First-principles data

Q: What does Hartree-Fock give for monoclinic Pb3SnSeSTe2 in #8 (remark: doubtful: it includes the strain energy of another functional's geometry)?
A: The energy relative to the Pm order with 40% unlike pairs is 2.456 meV/atom.